Simulation summary

PET-MAD-S 1.6+D3(BJ) (machine-learned potential) run on CdInAlS4 in R3m, sheet, 1 layer finished: formation energy = -0.94 eV atom⁻¹
DFT (PBE) run on Hf2SrBaO6 in #65 finished: bulk elastic modulus = 150 GPa
DFT-LDA run on Cd7S5Se2 in #160, neutral Cd vacancy defect (VCd) (site 4 of 7), 42-site supercell finished: total spin magnetic moment of the cell = 0.001 μ_B, maximum local spin moment = 0.000 μ_B
PET-OMat-S+D3(BJ) (machine-learned potential) run on Sc6In2GaN9 in P-31m, neutral N vacancy (site 1 of 3), 36-atom cell, from the pure elements finished: formation enthalpy = 2.48 eV
r2SCAN meta-GGA run on cobalt triphosphide in #204 (remark: doubtful) finished: average DOS within approximately ±0.4 eV of the Fermi level = 0.036 states/eV per atom
r2SCAN meta-GGA run on ZrN in P63/mmc, (10-10) surface, 5.5 Å film (remark: doubtful: it includes the strain energy of another functional's geometry) finished: surface energy per unit area = 2.11 J m⁻²
DFT (PBEsol) run on Cs5RbCl6 in P-3m1, (10-10) surface, 12.6 Å film finished: VBM depth below vacuum = 5.37 eV
DFT (PBE) run on tetragonal Ba122 (remark: doubtful) finished: a-axis lattice constant = 3.964 Å, c-axis length = 12.58 Å, volumetric mass density = 6.701 g/cm3, mean nearest-neighbour distance = 2.538 Å, separation of the closest pair of atoms = 2.320 Å [measured: a = 3.963 Å]
DFT (PBE) run on Ni3Pd2Pt3Si4 in #6, Ga substituting for Si (GaSi) (next to 2 Ni, 1 Pd and 4 Pt), 1 out of 8 finished: substitution energy = 0.43 eV
DFT (PBE) run on Ni3PtSi4 in #146, Al substituting for Si (AlSi) (next to 6 Ni, 1 Pt and 6 Si), doped with 12.5% aluminum finished: a-axis lattice constant = 6.524 Å, c-axis length = 8.102 Å, average distance from the dopant site to its 13 nearest neighbors = 2.670 Å, relative change in volume per atom = 0.150 %
PET-MAD-S 1.6 (machine-learned potential) run on Sc3Ta3Cd2 in P-4m2, Nb substituting for Ta (next to 4 Cd, 4 Sc and 4 Ta), 1 in 12 finished: substitution energy = -0.06 eV
DFT (PBEsol) run on In3Al2BP3Sb3 in P31m finished: formation energy = -0.08 eV atom⁻¹